Computed values

Compound  Symmetry  Case  Method  Result
titanium dioxide (1 1 1)  C2/m, #12  -  DFT-r2SCAN  adsorption energy of whole H2O in r2SCAN -0.88 eV
TlBa<sub>2</sub>IrNb<sub>2</sub>O<sub>9</sub>  R-3m, #166  -  DFT-HSE06  calculated least direct gap 2.40 eV; calculated band gap with spin-orbit coupling 2.13 eV
KCuP2S6  I4/mcm  -  DFT-r2SCAN  net moment 0.00 μB/atom
Y<sub>2</sub>Mg<sub>2</sub>Si<sub>2</sub>Te (11-20)  R3m, #160  -  RPBE  adsorption energy of N by RPBE -0.77 eV
Ag8Cu8Al15ReS32  P-4  -  r2SCANh  volume 19.7 Å³/atom
BeGe<sub>20</sub>Si<sub>10</sub>N<sub>40</sub>  Pm, #6  -  DFT-r2SCAN  bulk modulus 209 GPa
SrPd(SO3)2  P-1  -  r2SCAN+rVV10  shear modulus 18 GPa; Young's modulus 48 GPa
rubidium platinum selenide Rb<sub>2</sub>PtSe<sub>2</sub>  Immm, #71  -  r2SCAN+rVV10  calculated band gap 1.25 eV
hafnium titanium tungsten carbide HfTiW<sub>2</sub>C<sub>4</sub>  P-3m1, #164  (10-13) surface  DFT-r2SCAN  surface energy 2.81 J/m2
Ge2Sb4Te3  P-3m1  -  r2SCAN+D4  energy of formation 0.01 eV/atom
NiMnSi2O6  P21/c  -  r2SCAN+U  volume 10.7 Å³/atom
Ba3Sc2O5Cl2  I4/mmm  -  DFT-HSE06  calculated band gap 5.21 eV